Calculated properties

| Crystal | Space group | Case | Theory | Calculated band-gap energy [eV] |
|---|---|---|---|---|
| NbSe4Y | I41/a, no. 88 | - | HSE | 1.14 |
| AgAu2CuIn | R3m, no. 160 | (11-20) surface, 5.9 Å thick film | HSE | 0.00 |